{"compound": "theta-alumina", "system": "nitrogen–vacancy complex (N_{O}–v_{Al}), ground-state configuration in each charge state", "method": "DD-r2SCAN", "remark": "not checked against measurements", "relaxation volume (charge -2, Fermi level at the valence band top) [Å³]": -0.6, "relaxation volume (charge -2, Fermi level at the conduction band bottom) [Å³]": -15.1}
{"compound": "otherwise clean Si0.75Ge0.25(001)-2×1, strained to the lattice of Si (−1.0%)", "system": "reaction H* + H* → H2(g) (recombinative desorption) at the two atoms of one dimer (Si-H and Ge-H), 2.36 nm² cell", "method": "r2SCAN+rVV10", "remark": "this method missed its lab check on barriers; a higher saddle may lie on the way; one random arrangement of the alloy; other bonds change too; the surface rearranged as it relaxed", "activation barrier [eV]": 2.02, "reverse barrier (from the adsorbed products) [eV]": 0.49}
{"compound": "monoclinic gallium oxide", "system": "carbon substituting for oxygen (C_{O}), charge +3, spin 1/2, on the O site with 3 Ga at a mean 1.91 Å, about C1 symmetry, nucleus: O with 1 C at 1.37 Å and 2 Ga at 1.94 to 2.20 Å, 1.37 Å from the atom with the most spin", "method": "PBEsol on HSE06 geometries", "remark": "this charge is never the stable one", "isotropic ¹⁷O hyperfine coupling a [MHz]": -2.92, "axial ¹⁷O hyperfine coupling b (A∥ = a + 2b) [MHz]": -13.8, "quadrupole coupling eQVzz/h of ¹⁷O [MHz]": -6.21, "net spin on the atom (in its Voronoi cell) [electrons]": 0.081}
{"compound": "PF3 adsorbed on Al/Ir-terminated IrAl(110)", "method": "detailed balance with unit sticking on RPBE//rev-vdW-DF2", "remark": "the same calculation in rev-vdW-DF2 missed its lab check on binding energies", "log10 of the desorption rate constant in s⁻¹ (200 °C)": 2.5, "log10 of the desorption rate constant in s⁻¹ (300 °C)": 4.9, "log10 of the desorption rate constant in s⁻¹ (400 °C)": 6.6}
{"compound": "gas-phase dissociative ionization e⁻ + GaCl2(OMe) → GaCl(OMe)⁺ + Cl + 2 e⁻", "method": "B2GP-PLYP-D3(BJ)//ωB97X-D3(BJ)", "remark": "not checked against measurements", "thermochemical threshold energy at 0 K [eV]": 11.90}
{"compound": "the aqueous cleavage of the Si-N bond of Si(NHSiH3)2F-NHSiH3 (a cluster model of silicon nitride) by water (helped by H3PO4)", "system": "3 further explicit waters, etchant at 1 mol/L, associative path", "method": "r2SCAN-D4/SMD//B3LYP-D4", "remark": "this method missed its lab check; the change with temperature is unreliable; ωB97M-V's Si-N barriers are far below those from measured etch rates", "log10 of the Eyring rate per bond in s⁻¹ (80 °C, 1 mol/L of etchant)": 4.9, "log10 of the Eyring rate per bond in s⁻¹ (160 °C, 1 mol/L of etchant)": 5.0}
{"compound": "amorphous InGaZnO4", "system": "O atom (bonded to 2 In and 2 Zn; 2.80 Å from the defect) at interstitial H (charge -1; as H on metal; nearest metals Zn at 1.6 Å, Zn at 1.8 Å, Ga at 2.6 Å, Zn at 2.7 Å and In at 3.2 Å)", "method": "r2SCAN", "remark": "such values missed their lab check; a learned potential made the glass; usually not the lowest form at this charge", "quadrupole coupling C_Q of ¹⁷O [MHz]": 3.51, "field-gradient asymmetry η": 0.19}
{"compound": "the (111) twin boundary in monoclinic HfO2", "method": "r2SCAN", "remark": "not checked against measurements", "grain boundary energy [J/m²]": 1.051, "excess volume per area [Å]": 0.11}
{"compound": "the reaction CH2C* → CH2* + C* on N/Ti-terminated TiN(100)", "method": "harmonic transition-state theory on optB88-vdW//rev-vdW-DF2", "remark": "the same calculation in rev-vdW-DF2 missed its lab check on barriers; the surface itself rearranges; only an estimate, as no saddle converged", "log10 of the forward rate constant in s⁻¹ (200 °C)": -5.2, "log10 of the forward rate constant in s⁻¹ (300 °C)": -1.8, "log10 of the forward rate constant in s⁻¹ (400 °C)": 0.4, "log10 of the backward rate constant in s⁻¹ (300 °C, per site at unit coverages)": 13.1}
{"compound": "hydrogenated amorphous silicon (a-Si:H) containing 10% hydrogen (H12Si108 supercell)", "system": "one H2O molecule, bottleneck in one glass model, ring made of 10 silicon atoms, centred 1.96 Å from the nearest unperturbed host atom, closest guest–host contact O–Si at 1.94 Å", "method": "r2SCAN+rVV10", "remark": "not checked against measurements; a learned potential made the glass; bonds of the glass change; for the intact gas, which may also react with the glass; the gas is partly an ion, which semilocal DFT favours; a lower path may be missing", "barrier to permeation (highest point of the easiest path through the glass, relative to the free gas) [eV]": 2.64, "barrier to diffusion (highest point of the easiest path through the glass, relative to the lowest site) [eV]": 3.13, "zero-point correction to the barrier to permeation [eV]": 0.00}
{"compound": "unsupported 6-cation-layer Hf0.5Zr0.5O2 (001) slab cleaved from the centrosymmetric orthorhombic Pbcn phase", "system": "Miller indices referred to a 5.0 × 5.7 × 5.2 Å cell, alternating Hf and Zr planes, 2 H2O adsorbed per 28 Å² cell on each surface", "method": "HSE06 on r2SCAN+rVV10 geometries", "remark": "not checked against measurements; sensitive to the arrangement of H; the k-mesh can miss a band edge", "electron affinity (from the bulk band edge, mean of both faces) [eV]": 1.60}
{"compound": "silicon (100) surface, 2×1 dimer reconstruction, with one hydrogen atom on each dimer atom", "system": "reaction Si-H* + RuCpEt(CO)2 → Si-Et* + RuH(C5H5)(CO)2 (RuCpEt(CO)2 = dicarbonyl(cyclopentadienyl)(ethyl)ruthenium), in-plane cell area 1.18 nm²", "method": "rev-vdW-DF2//r2SCAN+rVV10", "remark": "r2SCAN+rVV10 missed its lab check on barriers; a lower path may exist", "activation barrier (from the adsorbed state) [eV]": 1.97, "transition-state energy (relative to the separated reactants) [eV]": 1.48}